At the r²SCAN ΔSCF on r²SCAN+rVV10 geometries level, a Cr atom (bonded to 6 C) of intact adsorbed Cr(CO)6 on bare NiSi(010), in the setting Pnma, whose b is the shortest axis (coverage 0.89 per nm²) (remark: its lab check passed, but had no case like this; the thin slab distorts; the surface is metastable, as it has a lower form; its calibration, in a metal, may not carry over; at best metastable, as a reacted form is lower; less sure for a transition metal in a compound) shows a Cr 2p3/2 BE (vs. E_F, one-point calibration to experiment) of 574.43 eV.